{"compound": "TiWB2", "space_group": "Amm2, orthorhombic", "system": "W_Ti^{×} center, supercell size: 28 atoms, reference: pure elements", "method": "DFT-r2SCAN", "defect formation energy [eV]": 1.46}
{"compound": "rutile GeO2", "space_group": "P42/mnm", "system": "Au substituting for Ge, 1 in 8", "experiment": "undoped GeO2 (rutile, P42/mnm): band gap 4.6 eV", "method": "SOGGA", "remark": "doubtful", "calculated maximum bandgap in the neighbourhood of the Fermi energy [eV]": 0.521}
{"compound": "ordered In0.5Al0.5S (100) surface", "space_group": "I4/mcm, tetragonal", "system": "7.8 Å slab", "method": "DFT-PBEsol", "N(E) within ~0.2 eV of EF [states/eV per atom]": 0.092}
{"compound": "Sn4PtS10", "space_group": "C2/m", "method": "r²SCAN+D3(BJ)", "E_f [eV atom⁻¹]": -0.58}
{"compound": "CaTeMoO6", "space_group": "P-421m", "method": "DFT-HSE06", "lowest photon energy hν with α ≥ 10 μm⁻¹ [eV]": 4.422, "R(589 nm) [%]": 13.31, "real refractive index (589 nm)": 2.149, "extinction coefficient at 589 nm": 0.000, "real refractive index (193 nm)": 2.229, "extinction coefficient at 193 nm": 0.810}
{"compound": "ordered Sn0.5Ge0.5Te", "space_group": "C2, monoclinic", "system": "V_Sn^{×} center (site 1 of 3), supercell size: 36 atoms, reference: pure elements", "method": "vdW-DF2", "remark": "doubtful: it includes the strain energy of another functional's geometry", "defect formation energy [eV]": 0.44}
{"compound": "ScNiAl4", "space_group": "P21/m, monoclinic", "system": "Ga_Al center (4-fold site), on 1 of 16 sublattice sites", "method": "DFT-r2SCAN", "substitution energy [eV]": 0.11}
{"compound": "ScCo2BSi (100) surface", "space_group": "I4mm, tetragonal", "system": "3.6 Å slab", "method": "DFT-r2SCAN", "γ_surf [J/m2]": 2.56}